Computed values

| Formula | Method | Remark | Result |
|---|---|---|---|
| Al0.125Ga0.875P/GaP on GaP(001) | HSE06+SOC | - | conduction-band offset (GaP minus Al0.125Ga0.875P) 0.061 eV; valence-band offset (Al0.125Ga0.875P minus GaP) -0.073 eV; theoretical band gap E_g of Al0.125Ga0.875P 2.230 eV; theoretical band gap E_g of GaP 2.218 eV |
| Pnma NiGe(101) on Fd-3m Bi2Sn2O7(110) | r2SCAN+rVV10 with HSE06 band edges | this method failed a lab check: a barrier's change between two metals on one substrate | Φ_Bp 2.27 eV |
| film of α-Li2O(111) on hexagonal CuAlO2(10-10) | r2SCAN+rVV10 with HSE06 band edges | - | valence-band offset (Li2O minus CuAlO2) 0.94 eV; conduction-band offset (Li2O minus CuAlO2) 4.11 eV |
| Al0.625Ga0.375P/Al0.3125Ga0.6875P on AlAs0.0625P0.9375(001) | HSE06+SOC | - | conduction-band offset (Al0.3125Ga0.6875P minus Al0.625Ga0.375P) 0.164 eV; valence-band offset (Al0.625Ga0.375P minus Al0.3125Ga0.6875P) -0.194 eV; theoretical band gap E_g of Al0.625Ga0.375P 2.198 eV; theoretical band gap E_g of Al0.3125Ga0.6875P 2.169 eV |
| B-type pentoxide-structured Nb2O5(100) with a Sn(100) overlayer | r2SCAN+rVV10 with HSE06 band edges | - | Φ_Bn 0.35 eV |
| hexagonal Hf2S(10-10)/cubic AlP(111)A interface | r2SCAN+rVV10 with HSE06 band edges | this method failed a lab check: a barrier's change between two metals on one substrate | Φ_Bn 0.48 eV; Φ_Bp 1.79 eV |
| MgSe0.6875Te0.3125/InAs on InAs(110) | HSE06+SOC | - | valence-band offset (MgSe0.6875Te0.3125 minus InAs) -1.189 eV; theoretical band gap E_g of MgSe0.6875Te0.3125 2.854 eV; theoretical band gap E_g of InAs 0.300 eV |
| body-centered cubic Ra(100)/orthorhombic Sr3As4(110) interface | r2SCAN+rVV10 with HSE06 band edges | this method failed a lab check: a barrier's change between two metals on one substrate | Φ_Bn 0.23 eV; Φ_Bp 0.90 eV |